r²SCAN + T-matrix and Boltzmann transport predicts that interstitial Mn (Mn_{i}) in 4H-SiC (No. 186) (4H structure, charge state +1, orientationally averaged, electron-phonon scattering not included) (remark: this method missed its lab check on dopants that give free carriers; the defect's scattering is probably a little low) has a defect density threshold for 10% suppression of κph at T = 300 K of 7e+18 cm^-3 and a defect density threshold for 50% suppression of κph at T = 300 K of 1.1e+20 cm^-3.